First-principles data

Compound, System, Theory, Remark, Result
Al(CH₃)₂Cl* dissociation into Al(CH₃)Cl* and CH₃* on Mo(321), -, harmonic transition-state theory on r2SCAN+rVV10//rev-vdW-DF2, "the same calculation in rev-vdW-DF2 missed its lab check on barriers; a lower path, on which other bonds change too, may exist; it probably has a faster way to split; further bonds break past the saddle", "log10(k_f/s⁻¹) at 200 °C 9.8; log10(k_f/s⁻¹) at 300 °C 10.3; log10(k_f/s⁻¹) at 400 °C 10.7; 300 °C reverse rate constant per site at unit coverages, log10(k/s⁻¹) 4.0; log10 of the reactive sticking coefficient at 300 °C 0.0"
"loss of one H atom from adsorbed CH₃C(CH₂)(CH₃)NH₂ to the Rh(111) surface, leaving CH₃C(CH)(CH₃)NH₂* and H*", -, harmonic transition-state theory on rev-vdW-DF2, this method missed its lab check on barriers, "log10(k_f/s⁻¹) at 200 °C 10.4; log10(k_f/s⁻¹) at 300 °C 10.8; log10(k_f/s⁻¹) at 400 °C 11.2; 300 °C reverse rate constant per site at unit coverages, log10(k/s⁻¹) 7.5"
reaction TiCpCl* → Ti(Cp)* + Cl* on N/Ti-terminated TiN(100), -, harmonic transition-state theory on r2SCAN+rVV10//rev-vdW-DF2, the same calculation in rev-vdW-DF2 missed its lab check on barriers, "log10(k_f/s⁻¹) at 200 °C -1.6; log10(k_f/s⁻¹) at 300 °C 1.0; log10(k_f/s⁻¹) at 400 °C 2.8; 300 °C reverse rate constant per site at unit coverages, log10(k/s⁻¹) 9.9"
transfer of one fluorine atom from adsorbed MoNF₄ to the Mo/N-terminated β-Mo₂N(001) surface to leave adsorbed MoNF₃, -, harmonic transition-state theory on optB88-vdW//rev-vdW-DF2, "the same calculation in rev-vdW-DF2 missed its lab check on barriers; the barrier may be too low, as DFT didn't follow the whole path", "log10(k_f/s⁻¹) at 200 °C 9.9; log10(k_f/s⁻¹) at 300 °C 10.4; log10(k_f/s⁻¹) at 400 °C 10.8; 300 °C reverse rate constant per site at unit coverages, log10(k/s⁻¹) 5.4"
"surface reaction CHNH_ads → CH_ads + NH_ads on NbSi₂(101̄2), Si termination", -, harmonic transition-state theory on optB88-vdW//rev-vdW-DF2, the same calculation in rev-vdW-DF2 missed its lab check on barriers, log10(k_f/s⁻¹) at 200 °C 7.7; log10(k_f/s⁻¹) at 300 °C 8.7; log10(k_f/s⁻¹) at 400 °C 9.4
the reaction Al(C2H5)Br2* → AlBr2* + C2H5* on Al/Sc-terminated Al3Sc(111), -, harmonic transition-state theory on r2SCAN+rVV10//rev-vdW-DF2, the same calculation in rev-vdW-DF2 missed its lab check on barriers, "log10(k_f/s⁻¹) at 200 °C 2.0; log10(k_f/s⁻¹) at 300 °C 3.7; log10(k_f/s⁻¹) at 400 °C 4.9; 300 °C reverse rate constant per site at unit coverages, log10(k/s⁻¹) 6.7; log10 of the reactive sticking coefficient at 300 °C 0.0"
reaction Si2* → 2 Si* on Ni/Si-terminated NiSi(111), -, harmonic transition-state theory on rev-vdW-DF2, "this method missed its lab check on barriers; an adsorbate's atoms are at most weakly bonded to each other; the barrier may be far too high, as the path may not begin at the reactant's lowest pose", log10(k_f/s⁻¹) at 200 °C 5.3; log10(k_f/s⁻¹) at 300 °C 6.6; log10(k_f/s⁻¹) at 400 °C 7.5
elementary step AlBrI* + * → AlBr* + I* on Al₃Ti(110) with Al termination, -, harmonic transition-state theory on optB88-vdW//rev-vdW-DF2, the same calculation in rev-vdW-DF2 missed its lab check on barriers, "log10(k_f/s⁻¹) at 200 °C 10.1; log10(k_f/s⁻¹) at 300 °C 10.5; log10(k_f/s⁻¹) at 400 °C 10.8; 300 °C reverse rate constant per site at unit coverages, log10(k/s⁻¹) 12.6"
elementary step Si₂H₆* + * → SiH₃SiH₂* + H* on Mo₃Si(110) with Si termination, -, harmonic transition-state theory on optB88-vdW//rev-vdW-DF2, "the same calculation in rev-vdW-DF2 missed its lab check on barriers; an adsorbate has partly split; the barrier may be too low, as DFT didn't follow the whole path", "log10(k_f/s⁻¹) at 200 °C 11.7; log10(k_f/s⁻¹) at 300 °C 12.1; log10(k_f/s⁻¹) at 400 °C 12.5; 300 °C reverse rate constant per site at unit coverages, log10(k/s⁻¹) 9.9"
CH₃CH(C)NC(CH₃)NCH(CH)CH₃* dissociation into CH₃CH(CH)NC(CH₃)N* and CH₃CHC* on Co(0001), -, harmonic transition-state theory on optB88-vdW//rev-vdW-DF2, the same calculation in rev-vdW-DF2 missed its lab check on barriers, "log10(k_f/s⁻¹) at 200 °C 7.4; log10(k_f/s⁻¹) at 300 °C 8.4; log10(k_f/s⁻¹) at 400 °C 9.2; 300 °C reverse rate constant per site at unit coverages, log10(k/s⁻¹) 2.6"
Al(Me-amd)Cl* → AlCl* + Me-amd* on the Al/Rh-terminated RhAl(110) surface, "Me-amd: N,N'-dimethylacetamidinate", harmonic transition-state theory on RPBE//rev-vdW-DF2, -, "log10(k_f/s⁻¹) at 200 °C 5.8; log10(k_f/s⁻¹) at 300 °C 6.8; log10(k_f/s⁻¹) at 400 °C 7.6; 300 °C reverse rate constant per site at unit coverages, log10(k/s⁻¹) 9.7"
"H loss from cyclo[C(CHCH₃)CHCHCHCH]* to the surface, giving cyclo[C(CHCH₂)CHCHCHCH]* + H*, on Al/Ir-terminated IrAl(110)", -, harmonic transition-state theory on rev-vdW-DF2, this method missed its lab check on barriers, "log10(k_f/s⁻¹) at 200 °C 7.1; log10(k_f/s⁻¹) at 300 °C 7.9; log10(k_f/s⁻¹) at 400 °C 8.6; 300 °C reverse rate constant per site at unit coverages, log10(k/s⁻¹) 3.9; log10 of the reactive sticking coefficient at 300 °C 0.0"
Ni(cyclo[CCHCHCHCH])(CH₂CHCH₂)* → Ni(CH₂CHCH₂)* + cyclo[CCHCHCHCH]* on Si-terminated NiSi₂(111), -, harmonic transition-state theory on optB88-vdW//rev-vdW-DF2, "the same calculation in rev-vdW-DF2 missed its lab check on barriers; the barrier may be far too high, as the path may not begin at the reactant's lowest pose", "log10(k_f/s⁻¹) at 200 °C 9.0; log10(k_f/s⁻¹) at 300 °C 9.9; log10(k_f/s⁻¹) at 400 °C 10.6; 300 °C reverse rate constant per site at unit coverages, log10(k/s⁻¹) 5.1"
Ru(CH₂CHCH₂)_ads → Ru_ads + CH₂CHCH₂_ads on ruthenium (0001), -, harmonic transition-state theory on r2SCAN+rVV10//rev-vdW-DF2, the same calculation in rev-vdW-DF2 missed its lab check on barriers, "log10(k_f/s⁻¹) at 200 °C 8.7; log10(k_f/s⁻¹) at 300 °C 9.2; log10(k_f/s⁻¹) at 400 °C 9.5; 300 °C reverse rate constant per site at unit coverages, log10(k/s⁻¹) 8.0"
surface reaction Al(CH₃)₃Cl(ads) + WCl₄(ads) → Al(CH₃)₂Cl(ads) + W(CH₃)Cl₄(ads) on W(110), -, harmonic transition-state theory on RPBE//rev-vdW-DF2, "a bond is so stretched that an adsorbate may be little more than its pieces; the barrier may be far too high, as the path may not begin at the reactant's lowest pose; the path may not begin at the reactant's pose; only an estimate, as no saddle converged", "log10(k_f/s⁻¹) at 200 °C, per site at unit coverages -2.9; log10(k_f/s⁻¹) at 300 °C, per site at unit coverages 0.1; log10(k_f/s⁻¹) at 400 °C, per site at unit coverages 2.2"
Ta(CH₃CH(CH₂)CH₃)F₄* + H* → TaF₄* + CH₃CH(CH₃)CH₃* on the Al-terminated Al₃Ta(110) surface, -, harmonic transition-state theory on rev-vdW-DF2, this method missed its lab check on barriers; a lower minimum lies just before the saddle, "log10(k_f/s⁻¹) at 200 °C, per site at unit coverages 9.9; log10(k_f/s⁻¹) at 300 °C, per site at unit coverages 10.6; log10(k_f/s⁻¹) at 400 °C, per site at unit coverages 11.0"
the reaction SiBrCH3* → SiCH3* + Br* on Si-terminated tetragonal WSi2(112), -, harmonic transition-state theory on RPBE//rev-vdW-DF2, -, "log10(k_f/s⁻¹) at 200 °C 10.0; log10(k_f/s⁻¹) at 300 °C 10.4; log10(k_f/s⁻¹) at 400 °C 10.7; 300 °C reverse rate constant per site at unit coverages, log10(k/s⁻¹) 6.5"
AlH₃Cl* → AlH₃* + Cl* on the Al-terminated θ-CuAl₂(001) surface, -, harmonic transition-state theory on rev-vdW-DF2, this method missed its lab check on barriers, "log10(k_f/s⁻¹) at 200 °C 9.4; log10(k_f/s⁻¹) at 300 °C 10.1; log10(k_f/s⁻¹) at 400 °C 10.6; 300 °C reverse rate constant per site at unit coverages, log10(k/s⁻¹) 10.4"
elementary step *Al(N(CH₃)₂)2 → *Al(N(CH₃)₂) + *N(CH₃)₂ over the Al–Ni-terminated NiAl (110) facet, -, harmonic transition-state theory on optB88-vdW//rev-vdW-DF2, the same calculation in rev-vdW-DF2 missed its lab check on barriers, "log10(k_f/s⁻¹) at 200 °C 2.3; log10(k_f/s⁻¹) at 300 °C 4.3; log10(k_f/s⁻¹) at 400 °C 5.7; 300 °C reverse rate constant per site at unit coverages, log10(k/s⁻¹) 9.9"
the reaction Ta(HN(CH3)2)(N(CH3)2)N* → Ta(N(CH3)2)N* + HN(CH3)2* on N-terminated ε-TaN(10-11), -, harmonic transition-state theory on optB88-vdW//rev-vdW-DF2, the same calculation in rev-vdW-DF2 missed its lab check on barriers, "log10(k_f/s⁻¹) at 200 °C 1.1; log10(k_f/s⁻¹) at 300 °C 3.5; log10(k_f/s⁻¹) at 400 °C 5.1; 300 °C reverse rate constant per site at unit coverages, log10(k/s⁻¹) 1.7"
elementary step CH₃CH(CH₃)NC(CH₃)NC(CH₂)CH₃* → CH₃C(CH₂)NC(CH₃)NC(CH₃)CH₃* + H* on the Ni-terminated (100) surface of δ-Ni₂Si (axes b < a < c), -, harmonic transition-state theory on r2SCAN+rVV10//rev-vdW-DF2, the same calculation in rev-vdW-DF2 missed its lab check on barriers, "log10(k_f/s⁻¹) at 200 °C 4.5; log10(k_f/s⁻¹) at 300 °C 6.0; log10(k_f/s⁻¹) at 400 °C 7.1; 300 °C reverse rate constant per site at unit coverages, log10(k/s⁻¹) 7.1"
the reaction SiBrCl* → SiBr* + Cl* on Si-terminated TiSi(210) (axes b < c < a), -, harmonic transition-state theory on optB88-vdW//rev-vdW-DF2, the same calculation in rev-vdW-DF2 missed its lab check on barriers, "log10(k_f/s⁻¹) at 200 °C 11.6; log10(k_f/s⁻¹) at 300 °C 11.8; log10(k_f/s⁻¹) at 400 °C 11.9; 300 °C reverse rate constant per site at unit coverages, log10(k/s⁻¹) 11.2"
elementary step HCHO* → CH₂* + O* on the Al-terminated (110) surface of γ-TiAl, -, harmonic transition-state theory on rev-vdW-DF2, this method missed its lab check on barriers; a structure isn't fully relaxed, "log10(k_f/s⁻¹) at 200 °C 7.2; log10(k_f/s⁻¹) at 300 °C 8.4; log10(k_f/s⁻¹) at 400 °C 9.2; 300 °C reverse rate constant per site at unit coverages, log10(k/s⁻¹) -8.1; log10 of the reactive sticking coefficient at 300 °C 0.0"
"MoSi₂(110) surface step SiH₃F(a) → SiH₃(a) + F(a) (tetragonal phase, Mo/Si-terminated)", -, harmonic transition-state theory on optB88-vdW//rev-vdW-DF2, the same calculation in rev-vdW-DF2 missed its lab check on barriers; it probably has a faster way to split, "log10(k_f/s⁻¹) at 200 °C 6.2; log10(k_f/s⁻¹) at 300 °C 7.4; log10(k_f/s⁻¹) at 400 °C 8.2; 300 °C reverse rate constant per site at unit coverages, log10(k/s⁻¹) 10.0; log10 of the reactive sticking coefficient at 300 °C 0.0"
elementary step CHCHCHCC* → CHCHCH* + C2* on Si-terminated PtSi(011) (b < a < c setting), -, harmonic transition-state theory on r2SCAN+rVV10//rev-vdW-DF2, the same calculation in rev-vdW-DF2 missed its lab check on barriers; the surface itself rearranges, log10(k_f/s⁻¹) at 200 °C -8.7; log10(k_f/s⁻¹) at 300 °C -4.8; log10(k_f/s⁻¹) at 400 °C -2.0
cyclo[CCCH₂CH₂CH(O)CCHCH₂](ads) → CCHCH₂CCCH₂CH₂CHO(ads) on Ir(211), -, harmonic transition-state theory on RPBE//rev-vdW-DF2, -, log10(k_f/s⁻¹) at 200 °C 4.9; log10(k_f/s⁻¹) at 300 °C 6.5; log10(k_f/s⁻¹) at 400 °C 7.6; log10 of the reverse rate coefficient in s⁻¹ at 300 °C -1.4
the reaction Al(CH3)2ClF* → Al(CH3)2F* + Cl* on Al-terminated RuAl(100), -, harmonic transition-state theory on r2SCAN+rVV10//rev-vdW-DF2, the same calculation in rev-vdW-DF2 missed its lab check on barriers, "log10(k_f/s⁻¹) at 200 °C 10.7; log10(k_f/s⁻¹) at 300 °C 10.8; log10(k_f/s⁻¹) at 400 °C 10.9; 300 °C reverse rate constant per site at unit coverages, log10(k/s⁻¹) 11.2"
*CHOH → *HCO + *H on the Co/Si-terminated CoSi(100) facet, -, harmonic transition-state theory on RPBE//rev-vdW-DF2, -, "log10(k_f/s⁻¹) at 200 °C 10.7; log10(k_f/s⁻¹) at 300 °C 11.2; log10(k_f/s⁻¹) at 400 °C 11.5; 300 °C reverse rate constant per site at unit coverages, log10(k/s⁻¹) 6.6"
the reaction Al(acac)I2* → Al(acac)I* + I* on Al/Co-terminated CoAl(110), acac: acetylacetonate, harmonic transition-state theory on RPBE//rev-vdW-DF2, "an adsorbate has partly split; the barrier may be far too high, as the path may not begin at the reactant's lowest pose", log10(k_f/s⁻¹) at 200 °C -9.5; log10(k_f/s⁻¹) at 300 °C -5.9; log10(k_f/s⁻¹) at 400 °C -3.4